Calculated properties

C14H12MnNO3 (space group P-1) | r2SCAN+rVV10 | electrons per atom (filled shells, N 2p): 3.0 | band centre from the valence band top (filled shells, N 2p): -4.44 eV | electrons per atom (filled shells, H 1s): 0.7 | band centre from the valence band top (filled shells, H 1s): -5.66 eV | electrons per atom (filled shells, Mn 3d): 5.9 | band centre from the valence band top (filled shells, Mn 3d): -1.55 eV
cubic elpasolite cesium sodium yttrium fluoride | DFT (r2SCAN) | shear modulus: 20.9 GPa | Young's modulus: 53.0 GPa | Poisson ratio: 0.27 | density: 4.44 g/cm³ | hydrostatic bulk modulus: 38.2 GPa | universal anisotropy index: 0.00
C6H6CdINO3 (space group P-1) | r2SCAN+rVV10 | electrons per atom (filled shells, C 2p): 2.6 | band centre from the valence band top (filled shells, C 2p): -5.00 eV | electrons per atom (filled shells, O 2p): 4.9 | band centre from the valence band top (filled shells, O 2p): -3.37 eV | electrons per atom (filled shells, I 5p): 5.6 | band centre from the valence band top (filled shells, I 5p): -0.74 eV
CaLaAg4 (space group Imm2) | DFT (r2SCAN) | shear modulus: 16.6 GPa | Young's modulus: 45.5 GPa | Poisson ratio: 0.37 | density: 7.11 g/cm³ | hydrostatic bulk modulus: 58.4 GPa | universal anisotropy index: 0.59
La2NiPt3P4 (space group P-4m2) | DFT (r2SCAN) | colour CIELAB (L*): 72 | colour CIELAB (a*): -2 | colour CIELAB (b*): 2 | colour CIELAB (C*): 3
AgGaTe2 (silver gallium telluride) (space group R3m) | r2SCAN+rVV10 | absorption of a small sphere in water (400 to 700 nm): 6.4 μm²/μm³ | absorption of a small sphere in water (700 to 1350 nm): 5.8 μm²/μm³
La2Y (space group R-3m) | DFT (r2SCAN) | reflectance (450 nm): 66 % | reflectance (550 nm): 70 % | reflectance (633 nm): 68 % | reflectance (650 nm): 68 %
YMgPdIn (space group F-43m) | DFT (r2SCAN) | shear modulus: 18.1 GPa | Young's modulus: 50.4 GPa | Poisson ratio: 0.39 | density: 6.53 g/cm³ | hydrostatic bulk modulus: 75.8 GPa | universal anisotropy index: 0.44